According to RPBE//rev-vdW-DF2, the reaction Rh(EtCp)(cod)* + O* → Rh(cyclo[C(CHCH3)CHCHCHCH])(cod)* + OH* on Rh(111) precovered with 7.6 O per nm² (1.57 nm² cell, cod: 1,5-cyclooctadiene) (remark: the layer has a lower arrangement that the search missed; the search may have missed a lower arrangement of the layer; it binds differently on the clean surface; the clean surface's cell may differ in width) has a transition-state energy relative to that on the clean surface, both referenced to the gas phase of 0.48 eV.
According to RPBE//rev-vdW-DF2, the reaction Mo(C6H6)(CO)3* + O* → Mo(CO)3* + cyclo[CH(O)CHCHCHCHCH]* on Mo(110) precovered with 9.1 O per nm² (surface cell area 1.75 nm²) (remark: the path's real top is probably higher; only an estimate, as no saddle converged; the clean surface's cell may differ in width; the clean surface's value is doubtful) has a transition-state energy relative to that on the clean surface, both referenced to the gas phase of 2.33 eV.
According to RPBE//rev-vdW-DF2, RuOF4* dissociation to RuF4* + O* on B/Ru(0001) with 23.6 B atoms/nm² (cell cross-section 1.02 nm^2) (remark: the layer has a lower arrangement that the search missed; the surface itself rearranges; the layer rearranges into a higher form than its reference, and a lower one may exist; the search may have missed a lower arrangement of the layer; it binds differently on the clean surface; further bonds break past the saddle) has a transition-state energy relative to that on the clean surface, both referenced to the gas phase of -0.67 eV.